Calculations on Hf3Si2 (P4/mbm) with r²SCAN yield a compression modulus of 150 GPa.
Calculations on HfZrIr2 (Cmcm) with r²SCAN yield a compression modulus of 208 GPa.
With r²SCAN, we obtain for Mn3OF5 (Cmmm) a compression modulus of 102 GPa.
With r²SCAN, we obtain for InSbO4 (P2_1/c) a compression modulus of 190 GPa.
With r²SCAN, we obtain for Ir2TiAl (I4/mmm) a compression modulus of 251 GPa.
With r²SCAN+rVV10, we obtain for TlGe3SbTe5 (R3m) a compression modulus of 38 GPa.
Calculations on Ca2HgSe3 (Cc) with r²SCAN+rVV10 yield a compression modulus of 40 GPa.
With r²SCAN, we obtain for HfNiBi (F-43m) a compression modulus of 117 GPa.
With r²SCAN, we obtain for Ca4CdIn3 (I4/mmm) a compression modulus of 37 GPa.
With r²SCAN, we obtain for Hf3Pd4 (R-3) a compression modulus of 170 GPa.
Calculations on NbSb3O7 (P-1) with r²SCAN+rVV10 yield a compression modulus of 41 GPa.
Calculations on Zr3O (P6_322) with r²SCAN yield a compression modulus of 141 GPa.
Calculations on V2F7 (Pbcn) with r²SCAN yield a compression modulus of 26 GPa.
Calculations on YZr2N3 (I4/mmm) with r²SCAN yield a compression modulus of 226 GPa.
With r²SCAN, we obtain for Fe13Si2 (P-1) a compression modulus of 171 GPa.
Calculations on CuIn2AsTe2 (Imm2) with r²SCAN+rVV10 yield a compression modulus of 51 GPa.